DFT results

Compound	Symmetry	expt.	Theory	Result
Ti$_2$O$_3$	Immm, no. 71	Ti2O3 (α-Al2O3 type, R-3c): density = 4.58 g/cm³ (296 K, X-ray density)	DFT (PBEsol)	volumetric mass density 4.65 g/cm^3; D(E$_F$) 0.46 per eV per atom
Ag$_3$AsS$_4$	Pmn2$_1$, no. 31	-	DFT (PBE)	volumetric mass density 4.71 g/cm^3; ΔE vs. competing phases 7 meV/atom; atomisation energy per atom 2.94 eV per atom
Be$_2$TlLiS$_4$	I$\bar{4}$, no. 82	-	r2SCAN+rVV10	volumetric mass density 4.10 g/cm^3; ΔE vs. competing phases 21 meV/atom; atomisation energy per atom 3.98 eV per atom
CuSiO2F2	Cmcm	-	r2SCAN meta-GGA	volumetric mass density 3.73 g/cm^3; ΔE vs. competing phases 12 meV/atom; atomisation energy per atom 5.08 eV per atom
NiSr$_2$H$_4$	P$\bar{3}$m1, no. 164	-	r2SCAN meta-GGA	volumetric mass density 3.97 g/cm^3; ΔE vs. competing phases 108 meV/atom; atomisation energy per atom 2.97 eV per atom
B4ErMo	Cmmm, No. 65	-	DFT (PBE)	volumetric mass density 8.11 g/cm^3; D(E$_F$) 0.06 per eV per atom
Mo$_3$NaSe$_3$	P6$_3$/m, no. 176	-	r2SCAN meta-GGA	volumetric mass density 6.08 g/cm^3; ΔE vs. competing phases -39 meV/atom; atomisation energy per atom 4.40 eV per atom
Al$_2$Pt$_2$U	Cmme, no. 67	-	r2SCAN meta-GGA	volumetric mass density 12.17 g/cm^3; ΔE vs. competing phases -1 meV/atom; atomisation energy per atom 5.78 eV per atom; D(E$_F$) 0.65 per eV per atom
zinc-blende ZnSe	F$\bar{4}$3m, no. 216	density = 5.26 g/cm³ (cubic), cohesive energy = 2.58 eV per atom (bulk 3D crystal)	DFT (PBE)	volumetric mass density 5.09 g/cm^3; ΔE vs. competing phases -468 meV/atom; atomisation energy per atom 2.58 eV per atom
BaGa2Ge2O8	C2/c	-	r2SCAN+rVV10	volumetric mass density 4.51 g/cm^3; ΔE vs. competing phases 28 meV/atom; atomisation energy per atom 5.24 eV per atom
ordered In$_{0.5}$Al$_{0.5}$SiO$_3$	Cc, no. 9	-	r2SCAN meta-GGA	volumetric mass density 2.76 g/cm^3; ΔE vs. competing phases 63 meV/atom; atomisation energy per atom 5.97 eV per atom
CdI2-type MgI$_2$	-	density = 4.43 g/cm³ (hexagonal), cohesive energy = 2.52 eV per atom (heats of formation)	r2SCAN+rVV10	volumetric mass density 4.49 g/cm^3; ΔE vs. competing phases -654 meV/atom; atomisation energy per atom 2.80 eV per atom
MnCoSi$_2$N$_4$	C2, no. 5	-	r2SCAN meta-GGA	volumetric mass density 4.56 g/cm^3; ΔE vs. competing phases 17 meV/atom; atomisation energy per atom 5.43 eV per atom
paramelaconite (Cu$_4$O$_3$)	-	density = 6.04 g/cm³ (paramelaconite, tetragonal)	r2SCAN meta-GGA	volumetric mass density 6.06 g/cm^3; ΔE vs. competing phases 5 meV/atom; atomisation energy per atom 4.08 eV per atom
FeMnI$_2$F$_2$	I4$_1$22, no. 98	-	r2SCAN+U	volumetric mass density 4.88 g/cm^3; ΔE vs. competing phases 63 meV/atom
LiBOF2	Cmc21	-	DFT (PBE)	volumetric mass density 2.14 g/cm^3; atomisation energy per atom 5.41 eV per atom